DFT results

Within rev-vdW-DF2, subsurface B interstitial in Rh(110) (B coverage of 1.6 atoms/nm², most favorable site at most 2.15 Å beneath the surface) (remark: this method missed its lab check on pure metals; a host atom moved far off its site) is found to have a boron absorption energy (gas reference: BH3 minus 3/2 H2, negative for exothermic uptake) of -1.35 eV and an energy relative to the adsorbed state B* of 0.46 eV. Within rev-vdW-DF2, subsurface P interstitial in Mo(100) (P in its lowest-energy position at 2.15–4.3 Å depth, 1.3 atoms nm⁻²) (remark: this method missed its lab check on pure metals) is found to have a phosphorus absorption energy (gas reference: PH3 minus 3/2 H2, negative for exothermic uptake) of 3.07 eV and an energy relative to the adsorbed state P* of 6.47 eV.